Simulation summary

GaSb (F-43m) with Sn on 6.25% of the Ga sites (1.1×10²¹ cm⁻³), periodic array of neutral dopants, at the undoped r2SCAN+rVV10 lattice, no spin-orbit coupling by TASK on r²SCAN geometries (remark: the same calculation in HSE06 missed its lab check; the sampled k-points may miss some valleys) → EF relative to the VB edge 1.450 eV, doping-induced increase in optical bandgap 0.636 eV, electron Drude effective mass 0.202 m_0, bare plasma frequency ωp 2.74 eV
cubic SrTiO3 (Pm-3m) with a 6.25% Ce fraction on the Sr sublattice (1.0×10²¹ cm⁻³), periodically doped with neutral impurities, r2SCAN cell parameters from before doping, excluding SOC by TASK on r²SCAN geometries (remark: the same calculation in HSE06 missed its lab check; forms that distort the whole host were lower) → EF relative to the VB edge 2.987 eV, electron Drude effective mass 0.777 m_0, bare plasma frequency ωp 1.36 eV